rev-vdW-DF2 predicts that *CH2C(O)CHCCH → *CH2C(O)CHCC + *H on the Al/Ru-terminated RuAl(110) facet (remark: this method missed its lab check) has a forward activation barrier from the adsorbed reactant of 0.51 eV.
PBEsol on r2SCAN geometries gives an W atom inserted into amorphous In2O3 (charge +6, mean over cells) (remark: not checked against measurements; a learned potential made the glass; a saddle is unconfirmed; a lower path may be missing) a ΔE‡ for 10 Å migration from the lowest-energy site of 6.26 eV.
HSE06 hybrid DFT gives Y on Zr's site next to interstitial H in monoclinic ZrO2 (space group P21/c) (charge +1, spin 1/2, about C1 symmetry, nucleus: Y with 7 O at 2.16 to 2.47 Å, part of the defect, 2.47 Å from the atom with the most spin) (remark: a lower, rearranged state exists; the isotropic part lacks core polarization) a ⁸⁹Y isotropic hyperfine coupling constant of -0.62 MHz and an anisotropic ⁸⁹Y hyperfine parameter b (A∥ = a + 2b) of -1.97 MHz.
rev-vdW-DF2 predicts that SiHI2 adsorbed on Si-terminated CoSi2(111) precovered with 5.4 Co per nm² (1.12 nm² cell) has a Bader charge on the adsorbate (net) of 0.03 e, an adsorption-induced work function change of 0.19 eV and a highest harmonic wavenumber of the adsorbate of 1487 cm^-1.